{"formula": "hexagonal gallium(III) nitride", "case": "nitrogen self-interstitial (N(i)), charge +1, spin 1, about Cs symmetry, nucleus: N with 4 Ga at 1.90 to 1.96 Å, 2.85 Å from the atom with the most spin, mean of 2 alike", "xc": "r2SCAN on HSE06 geometries", "net spin on the atom (in its Voronoi cell) [electrons]": 0.032}
{"formula": "(-111)-oriented monoclinic HfO2 after surface hydroxylation (2.3 × 10¹⁴ terminal and 2.3 × 10¹⁴ bridging OH groups/cm²)", "case": "N atom (bonded to 2 N, and to Hf of the surface) of intact adsorbed benzotriazole, coverage 0.76 × 10¹⁴ cm⁻²", "xc": "r2SCAN ΔSCF on r2SCAN+rVV10 geometries", "remark": "its lab check passed, but had no case like this", "core-level N 1s binding energy (from the vacuum level of the adsorbate-free surface, calibrated to one measured line) [eV]": 406.05}
{"formula": "loss of one F atom from adsorbed CCCHCCF2 to the surface, forming CCCHCCF* and F*, on Al-terminated CuAl2(001) (θ phase)", "xc": "RPBE//rev-vdW-DF2", "remark": "not checked against measurements", "reaction energy (each species adsorbed separately) [eV]": -2.20}
{"formula": "CrB-type ZrAl", "case": "J ⟂ [10-1] within the (111) surface plane, single crystal, Fuchs-Sondheimer-type diffuse surfaces with p = 0", "xc": "r2SCAN + a Boltzmann size-effect model", "remark": "not checked against measurements; its bulk resistivity comes from a calculation that missed its lab check", "thin-film resistivity at 295 K (5 nm thick) [μΩ cm]": 74.9, "thin-film resistivity at 295 K (10 nm thick) [μΩ cm]": 61.2, "thin-film resistivity at 295 K (20 nm thick) [μΩ cm]": 54.5}